Computed values

At the r2SCAN+rVV10 level, monoclinic InSbSe (space group Pm) shows a computed monolayer Eg,dir − Eg of 0.22 eV, an ionisation energy of a free-standing layer of 5.70 eV, a vacuum level difference across the freestanding monolayer of 0.51 eV, a computed band gap increase from bulk to freestanding monolayer of 0.70 eV and a net sheet magnetisation of a free-standing layer of 0 μB per nm².
At the r2SCAN+rVV10 level, rhombohedral BiSbTeSe2 (space group R3m) shows a computed monolayer Eg,dir − Eg of 0.28 eV, an ionisation energy of a free-standing layer of 5.61 eV, a vacuum level difference across the freestanding monolayer of 0.64 eV, a computed band gap increase from bulk to freestanding monolayer of 0.47 eV and a net sheet magnetisation of a free-standing layer of 0 μB per nm².